First-principles data

formula & symmetry & system & functional & remark & result \\
\hline
hexagonal gadolinia & #164 & - & TASK & - & largest single-site spin moment (m_max) 6.746 Bohr magnetons \\
Mn2WCrO8 & #38 & 1 + 1 superlattice & DFT-r2SCAN & - & largest single-site spin moment (m_max) 4.139 Bohr magnetons \\
AlCoMn2 & #216 & - & DFT-HSE06 & - & largest single-site spin moment (m_max) 3.790 Bohr magnetons \\
CsGdSe2 & R-3m & - & HSE12s & - & largest single-site spin moment (m_max) 7.053 Bohr magnetons \\
MnMgSe2 & #129 & 2 + 2 superlattice & HISS & not the ground state & largest single-site spin moment (m_max) 4.705 Bohr magnetons \\
PtMnSe2S2 & #11 & 2 + 2 superlattice & r2SCAN+rVV10 & - & largest single-site spin moment (m_max) 3.328 Bohr magnetons \\
Ni8N & Fm-3m & - & HSE12s & - & largest single-site spin moment (m_max) 1.158 Bohr magnetons \\
neptunyl(VI) fluoride & - & nanosheet, two layers, parallel, O over F & BEEF-vdW & - & largest single-site spin moment (m_max) 1.108 Bohr magnetons; adhesion energy between the two layers 0.167 J m⁻² \\
Mo2MnMgO8 & #3 & 1 + 1 superlattice & r2SCAN0 & - & largest single-site spin moment (m_max) 4.530 Bohr magnetons \\
U2SOTe2 & #11 & 2 + 2 superlattice & DFT-PBEsol & - & largest single-site spin moment (m_max) 2.070 Bohr magnetons \\
SnVO4 & #113 & 2 + 2 superlattice & DFT-HSE06 & - & largest single-site spin moment (m_max) 0.885 Bohr magnetons \\
NiAu2Li2 & #59 & 2 + 2 superlattice & DFT-r2SCAN & doubtful & largest single-site spin moment (m_max) 0.527 Bohr magnetons \\
Sr2MnZnO2SeS & P3m1 & 1 + 1 superlattice & DFT-HSE06 & - & largest single-site spin moment (m_max) 4.449 Bohr magnetons; median optical excitation energy 7.900 eV \\
Mo2Ni3Pt3 & R-3m & 1 + 1 superlattice & SCAN+rVV10 & doubtful & largest single-site spin moment (m_max) 1.355 Bohr magnetons \\
Eu2HFCl2 & #115 & 1 + 1 superlattice & DFT-HSE06 & - & largest single-site spin moment (m_max) 6.720 Bohr magnetons \\
MnLi2Br4 & #65 & - & DFT-HSE06 & - & largest single-site spin moment (m_max) 4.631 Bohr magnetons \\